Computed values

H4Si (No. 217), under an applied pressure of 1 GPa
functional: HSE06+BSE
ground-state direct-exciton binding energy: 1.487 eV
energy of the first bright exciton: 6.463 eV
n_BSE(589 nm): 1.858

O4RbRe (No. 88), biaxial ε∥ = +1%, (100) plane
functional: PBEsol0
calculated E_gap: 6.44 eV

GaNbO6Pb2 (No. 225)
functional: PET-OMat-S (machine-learned potential)
volume: 13.0 Å³ per atom

AlGaN2 (No. 8), biaxial ε∥ = -1.6%, (001) plane
functional: r²SCAN
calculated direct band gap: 3.575 eV